Simulation summary

At the r2SCAN level, Al4CuNi (No. 12) shows a mean distance from the Ni site to its 10 nearest neighbours of 2.642 Å.